Simulation summary

Crystal  System  Functional  Remark  A_iso(29Si) of the atom with the highest spin population, q = -1 [MHz]
boron substituting for silicon with added hydrogen close to the interface between SiO2 and Si(001)  d_int = 0.6 Å (in Si, from interface #1)  HSE06 hybrid DFT  one site in one model; this method missed its lab check  -237.8